First-principles data

At the PBEsol level, Mg$_3$Be$_3$Se$_5$Te (P3m1, no. 156) shows a θ$_D$ from the mean sound velocity of 282.7 K.
At the r²SCAN level, AuScO$_2$ (R-3m, no. 166) (at the lattice parameters of AgScO$_2$) shows a θ$_D$ from the mean sound velocity of 338.5 K.
According to PBEsol, CuInSbSe$_4$ (Imma, no. 74) has a θ$_D$ from the mean sound velocity of 209.5 K.
At the r²SCAN level, SrAg2 (P6/mmm) shows a θ$_D$ from the mean sound velocity of 183.3 K.
At the PBEsol level, CdMg2S2Se (R3m) shows a θ$_D$ from the mean sound velocity of 253.0 K.
According to LDA, WRuCoAl (Pmmm, no. 47) has a θ$_D$ from the mean sound velocity of 356.3 K.
At the HSE06 level, TaV$_2$Ni$_6$Zn$_3$ (Cmmm, no. 65) shows a θ$_D$ from the mean sound velocity of 442.1 K.
According to r²SCAN, Ti$_3$C$_2$O (C2/m, no. 12) has a θ$_D$ from the mean sound velocity of 897.9 K.
At the PET-OMat-S (machine-learned potential) level, LaZn$_2$In (Fm-3m, no. 225) shows a θ$_D$ from the mean sound velocity of 214.2 K.
According to LDA, V$_2$PdAu (P4/mmm, no. 123) has a θ$_D$ from the mean sound velocity of 397.9 K.
According to PBEsol, RbRhS2 (R3m) has a θ$_D$ from the mean sound velocity of 325.3 K.
According to r²SCAN, Cu$_2$SnTe$_3$ (Imm2, no. 44) (at 2 GPa) has a θ$_D$ from the mean sound velocity of 213.7 K.
According to r²SCAN, PdCu$_2$Ag (P4/mmm, no. 123) has a θ$_D$ from the mean sound velocity of 292.3 K.
At the HISS level, Lu2SnSe (R-3m) shows a θ$_D$ from the mean sound velocity of 228.2 K.
At the r²SCAN level, HfZr$_2$Pt$_4$Ge$_4$ (Immm, no. 71) (at the lattice parameters of HfZr$_2$Ni$_4$Ge$_4$) shows a θ$_D$ from the mean sound velocity of 376.9 K.
At the PBEsol level, Ru4Pt2NiAl7 (C2/m) shows a θ$_D$ from the mean sound velocity of 502.5 K.
According to PBEsol, TiHfCN (P4/mmm, no. 123) has a θ$_D$ from the mean sound velocity of 679.2 K.
According to r²SCAN, Zr$_3$ZnP (Cmcm, no. 63) (at the lattice parameters of Zr$_3$SiP) has a θ$_D$ from the mean sound velocity of 284.0 K.
At the HSE06 level, CaCu$_2$Ga (R-3m, no. 166) shows a θ$_D$ from the mean sound velocity of 307.0 K.
According to PBEsol, BeZn$_6$Te$_7$ (R3, no. 146) has a θ$_D$ from the mean sound velocity of 237.5 K.
At the PBEsol level, Ru$_3$Al$_2$B$_2$ (Cmmm, no. 65) shows a θ$_D$ from the mean sound velocity of 553.3 K.
At the HISS level, TiRhPtCu (Pmmm, no. 47) shows a θ$_D$ from the mean sound velocity of 410.2 K.
At the PBEsol level, ordered Cd$_{0.8}$Zn$_{0.2}$S (I-4m2, no. 119) shows a θ$_D$ from the mean sound velocity of 238.4 K.
According to PET-OMAD-S (machine-learned potential), ordered In$_{0.5}$Ga$_{0.5}$N (Pmc2$_1$, no. 26) has a θ$_D$ from the mean sound velocity of 461.7 K.
According to PBEsol, MgIn2Te4 (Ama2) has a θ$_D$ from the mean sound velocity of 158.6 K.
According to PBEsol, Na$_2$InGaSe$_4$ (I-4, no. 82) has a θ$_D$ from the mean sound velocity of 151.1 K.
At the r²SCAN level, Ca$_2$Pt$_2$Hg (Immm, no. 71) shows a θ$_D$ from the mean sound velocity of 202.2 K.
According to PBEsol, Mo3Pt4Co (Cmm2) has a θ$_D$ from the mean sound velocity of 360.0 K.
At the r²SCAN level, Ir$_3$Pd (Pmmn, no. 59) (at the lattice parameters of Co$_3$Pd) shows a θ$_D$ from the mean sound velocity of 460.0 K.
At the r²SCAN level, Pt$_2$CuAl$_4$ (C2/m, no. 12) shows a θ$_D$ from the mean sound velocity of 326.3 K.
At the PBEsol level, La$_3$Cu$_2$Li$_4$ (C2/m, no. 12) shows a θ$_D$ from the mean sound velocity of 165.3 K.
According to PET-OMAD-S (machine-learned potential), NbMo (R-3m, no. 166) has a θ$_D$ from the mean sound velocity of 280.5 K. As measured, Nb0.5Mo0.5 (alloy, bcc, Im-3m) has a Debye temperature of 380 K (calorimetric).